DFT results

A sheet of Hf₃Zr₂S₁₀ in C2/m (number of layers: 1) was studied in PBE+D3(BJ), where its formation energy per atom equals -1.60 eV atom⁻¹.
Within LAK, Ti5RuAl10 in P4mm (remark: doubtful: it includes the strain energy of another functional's geometry) is found to have a formation energy per atom of -0.48 eV atom⁻¹.
Cs₂H₆SnO₆ in R3̄ was studied in LDA (remark: doubtful: it includes the strain energy of another functional's geometry), where its formation energy per atom equals -1.56 eV atom⁻¹.
Mg2Cd2Se3Te in P3m1 was studied in PBE, where its formation energy per atom equals -0.85 eV atom⁻¹.
A sheet of BiSb₃Te₆ in Pm (number of layers: 1) was studied in PBE+D3 (remark: doubtful: it includes the strain energy of another functional's geometry), where its formation energy per atom equals -0.08 eV atom⁻¹.
Al₁₂Ag₃Au in Im3̄m was studied in MACE-MPA-0 (machine-learned potential), where its formation energy per atom equals 0.00 eV atom⁻¹.
Within PBE, Cr3S4-type FeTi₂S₄ is found to have a formation energy per atom of -1.15 eV atom⁻¹.
L12 Ni3Fe in Pm-3m was studied in PBE, where its formation energy per atom equals -0.09 eV atom⁻¹.
Within SevenNet-0 (machine-learned potential), spinel magnesium gallium oxide in Fd3̄m is found to have a formation energy per atom of -2.17 eV atom⁻¹.
IrPt₃Ge₂Si₂ in Pm was studied in PET-MAD-S 1.6 (machine-learned potential), where its formation energy per atom equals -0.59 eV atom⁻¹.
Within PW91, HfZr₃Sn₄S₁₆ in P2/m (remark: doubtful: it includes the strain energy of another functional's geometry) is found to have a formation energy per atom of -1.05 eV atom⁻¹.
In the lab, WO3 (monoclinic, P21/c) shows a formation enthalpy of -842.7 kJ/mol (298 K). alpha-tungstia in P4/nmm was studied in PBEsol, where its formation energy per atom equals -2.25 eV atom⁻¹.
Within LDA, Cr5NbC6 in Pmmm (remark: doubtful: it includes the strain energy of another functional's geometry) is found to have a formation energy per atom of 0.01 eV atom⁻¹.
In₂Ga₂As₃Sb in Amm2 was studied in PBE, where its formation energy per atom equals -0.21 eV atom⁻¹.
As measured, SrTiO3 (Pm-3m) has a formation enthalpy of -400.9 kcal/mol (298 K). Within r2SCAN, tetragonal strontium titanium trioxide in I4/mcm is found to have a formation energy per atom of -3.46 eV atom⁻¹.
Within PBE, cubic platinum dibismuthide is found to have a formation energy per atom of -0.24 eV atom⁻¹.